crystal & symmetry & method & result \\
\hline
PdPt2F9 & C2 & r2SCAN meta-GGA & nearest-neighbour Pt–F distance 1.92 Å; nearest-neighbour Pd–F distance 2.13 Å \\
NaIrIO$_6$ & #149 & r2SCAN meta-GGA & volume per atom 13.2 A^3/atom \\
Pb$_6$WO$_6$(BO$_3$)$_2$ & #63 & r²SCAN+rVV10 & hole effective mass along [100] 0.64 m0; hole effective mass along the c axis 1.1 m0; hole eff. mass (b direction) 2.5 m0 \\
C$_{15}$H$_{10}$F$_2$O & #2 & r²SCAN+rVV10 & single-crystal elastic constant C45 0.7 GPa; single-crystal elastic constant C46 -0.5 GPa; single-crystal elastic constant C56 0.3 GPa \\
cubic perovskite CsYbF$_3$ & - & r2SCAN meta-GGA & average Bader volume per Cs atom 33.8 Å^3; average Bader volume per Yb atom 14.8 Å^3; average Bader volume per F atom 16.1 Å^3 \\
CaYAu$_2$In$_4$ & #38 & r2SCAN meta-GGA & DOS at the Fermi level (SOC included) 0.24 per eV per atom \\
Sc$_4$Ag & #12 & r2SCAN meta-GGA & mean Bader charge on scandium atoms 0.53 e; mean Bader charge on silver atoms -2.14 e \\
Sr2Ru2O7 & Fd-3m & r2SCAN meta-GGA & magnitude of e²qQ/h at the Ru site 9.20 MHz; highest zero-field quadrupole resonance frequency of the Ru nuclei 2.56 MHz \\